Sr8As2P3 (Cmmm, No. 65) was studied in r2SCAN+rVV10, where its g(EF) equals 0.19 per eV per atom.

europium bismuth oxide (Eu3BiO7) (P-1, No. 2) was studied in DFT (r2SCAN), where its ΔE_hull equals 0.0 meV per atom, its E_coh equals 5.14 eV atom⁻¹, its density ρ equals 8.08 g/cm^3 and its spin-orbit-corrected formation energy per atom equals -2.505 eV atom⁻¹.

Within hybrid DFT (HSE06), MgV2O2F8 (C2/m) is found to have a calculated Eg of 5.4 eV.

Within DFT (r2SCAN), the Sr-Au-Al compound SrAu12Al6 (R-3m, No. 166) is found to have a n(Au 5d) per atom summed over filled states of 9.7, an occupied Au 5d band centre relative to EF of -5.14 eV, a n(Al 3p) per atom summed over filled states of 2.5 and an occupied Al 3p band centre relative to EF of -4.20 eV.

Within DFT (r2SCAN), ordered Hf0.5Zr0.125Ti0.375 (Pmm2, No. 25) is found to have an average volume per atom of 21 Å³/atom.

copper hafnium tin sulfide (CuHfSnS4) (Imma, No. 74) was studied in DFT (r2SCAN), where its principal component of the electric field gradient at the copper site equals -1.09 ×10²¹ V/m², its ηQ(Cu) equals 0.96, its size of the Cu NMR quadrupolar coupling CQ equals 5.82 MHz, its highest NQR transition frequency for Cu equals 3.33 MHz, its principal component of the electric field gradient at the hafnium site equals -8.08 ×10²¹ V/m² and its ηQ(Hf) equals 0.36.

Within DFT (r2SCAN), ScZrRuCu (P4mm) is found to have an average volume per atom of 17 Å³/atom.

natalyite (NaVSi2O6) was studied in r2SCAN+U, where its mean local plus induced spin moment per V atom equals 2 μB.

Within DFT (r2SCAN), Ag5SbO5 (C2/m) is found to have a me* of 0.71 m_e.

Within DFT (r2SCAN), LaYNiCu (F-43m) is found to have a n(La 5d) per atom summed over filled states of 2.7, an occupied La 5d band centre relative to EF of -2.08 eV, a n(La 4f) per atom summed over filled states of 0.2, an occupied La 4f band centre relative to EF of -1.58 eV, a n(Y 4d) per atom summed over filled states of 2.1 and an occupied Y 4d band centre relative to EF of -2.11 eV.

Within r2SCAN shifted to the HSE06 gap+SOC, barium bismuth sulfide (Ba4Bi2S) (I4/mmm, No. 139) is found to have a refractive index perpendicular to the c axis at 589 nm of 3.24 and a nc(589 nm) of 3.50.

scandium chromium oxide (Sc2Cr2O7) (C2/m, No. 12) was studied in r2SCAN+U, where its size of the Cr NMR quadrupolar coupling CQ equals 22.9 MHz and its highest NQR transition frequency for Cr equals 11.4 MHz.

Within DFT (r2SCAN), palladium copper antimonide (PdCuSb4) (P21/c, No. 14) is found to have a CIE 1976 lightness of 85, a CIELAB a* (+ red, − green) of 0.00, a CIELAB b* of -2 and a CIELAB chroma of 2.

yttrium rhodium germanide (Y3Rh2Ge7) (Cmmm, No. 65) was studied in DFT (r2SCAN), where its n(Y 4d) per atom summed over filled states equals 2.1, its occupied Y 4d band centre relative to EF equals -2.90 eV, its n(Rh 4d) per atom summed over filled states equals 8.4, its occupied Rh 4d band centre relative to EF equals -3.34 eV, its n(Ge 4s) per atom summed over filled states equals 1.4 and its occupied Ge 4s band centre relative to EF equals -8.78 eV.

SrReON2 (P1, No. 1) was studied in DFT (r2SCAN), where its g(EF) equals 0.17 per eV per atom.

BaNiB2O5 (P1, No. 1) was studied in r2SCAN+U, where its electron effective mass for density of states calculations equals 15 m_e, its effective conduction band density of states (300 K) equals 1.5e+21 cm^-3, its energy distance to the next-lowest conduction band with the same spin orientation equals 0.46 eV, its valence-band hole effective mass equals 6.6 m_e, its hole DOS mass mdh equals 8.2 m_e and its Nv at 300 K equals 5.9e+20 cm^-3.

Within r2SCAN+rVV10, CHN5O2 (P21, No. 4) is found to have a me* of 5.40 m_e.

strontium platinum chloride (Sr2PtCl8) (C2/m, No. 12) was studied in r2SCAN+rVV10, where its me* equals 0.81 m_e.

Within r2SCAN+U shifted to the HSE06 gap, Ca2CrAsO6 (P21/m) is found to have a refractive index n for 589 nm light polarised at 9° to the c axis of 2.07, a 589 nm index of refraction with vibration direction approximately normal to (100) of 2.07 and a b-axis refractive index at 589 nm of 2.10.

C10H10ClN3O2S (Cc) was studied in hybrid DFT (HSE06), where its calculated minimum direct band gap equals 4.85 eV and its calculated SOC-corrected band gap equals 4.80 eV.

Within r2SCAN+rVV10, tantalum niobium selenide (TaNbSe) (P4/nmm, No. 129) is found to have a plasma energy ħω_p of 3.06 eV, a r.m.s. Fermi speed of 3.44 ×10⁵ m/s, an electrical resistivity times electron MFP of 20.5 ×10⁻¹⁶ Ω m², a smallest principal plasma frequency of 2.37 eV, a maximum plasma frequency of 3.35 eV and a ρ0λ along the best axis of 17.7 ×10⁻¹⁶ Ω m².

magnesium manganese fluoride (MgMnF5) (P21/c, No. 14) was studied in r2SCAN+U, where its mean local plus induced spin moment per Mn atom equals 4 μB.

Within DFT (r2SCAN), BaPdO3 (P63mc) is found to have a compression modulus of 70 GPa.

Within r2SCAN+U+rVV10, potassium chromium tin chloride (KCrSn2Cl8) (P-1, No. 2) is found to have a n(Sn 5p) per atom summed over filled states of 1.3, a n(Cl 3p) per atom summed over filled states of 5.5 and a Cl 3p-band center vs. VBM (occupied states) of -2.40 eV.

Sr2AgZnF8 (P-1) was studied in DFT (r2SCAN), where its band gap pressure coefficient equals 5.4 meV/GPa, its calculated band-gap deformation potential dE_g/d ln V equals -0.26 eV, its calculated derivative of the smallest direct gap with respect to ln V equals 2.22 eV, its d ln M/d ln V equals 0.08 and its bulk modulus equals 48.5 GPa.

the Sr-Ir-In-Sn compound Sr2Ir2In3Sn (Cm, No. 8) was studied in DFT (r2SCAN), where its plasma energy ħω_p equals 3.61 eV, its r.m.s. Fermi speed equals 5.11 ×10⁵ m/s, its electrical resistivity times electron MFP equals 20.2 ×10⁻¹⁶ Ω m², its smallest principal plasma frequency equals 2.61 eV, its maximum plasma frequency equals 4.19 eV and its ρ0λ along the best axis equals 15.3 ×10⁻¹⁶ Ω m².

Within DFT (r2SCAN), CrV3S6 (P-1) is found to have a principal component of the electric field gradient at the chromium site of 1.65 ×10²¹ V/m², a ηQ(Cr) of 0.99, a size of the Cr NMR quadrupolar coupling CQ of 5.97 MHz and a highest NQR transition frequency for Cr of 3.43 MHz.

Within DFT (r2SCAN), BaNiIrP2 (I-4m2) is found to have an unscreened Drude plasma frequency ħω_p of 4.46 eV, a minimum unscreened ħω_p over polarizations of 3.08 eV, a position of the lowest plasmon resonance of 13.49 eV, a plasmonic FOM (−Re ε/Im ε) at 633 nm of 0.15, a solar absorptance of an opaque sample of 49 % and a VLT (10 nm film) of 53 %.

potassium bismuth plutonium selenide (K4BiPu3Se8) (R-3m, No. 166) was studied in r2SCAN+rVV10, where its minimum Pu–Se interatomic distance equals 2.94 Å, its minimum Bi–Se interatomic distance equals 2.96 Å and its minimum K–Se interatomic distance equals 3.28 Å.

Within DFT (r2SCAN), YMg2Pt9 (P4/mmm) is found to have a formation energy of -0.8 eV atom⁻¹.

the Ca-Ir-Zn compound Ca4IrZn3 (Pmm2, No. 25) was studied in DFT (r2SCAN), where its n(Ir 5d) per atom summed over filled states equals 8.8, its occupied Ir 5d band centre relative to EF equals -1.91 eV, its n(Zn 3d) per atom summed over filled states equals 10 and its occupied Zn 3d band centre relative to EF equals -7.35 eV.

C5H9CuNO5 (P-1, No. 2) was studied in r2SCAN+rVV10, where its n(C 2p) per atom summed over filled states equals 2.5, its C 2p-band center vs. VBM (occupied states) equals -5.80 eV, its n(O 2p) per atom summed over filled states equals 4.7 and its O 2p-band center vs. VBM (occupied states) equals -4.27 eV.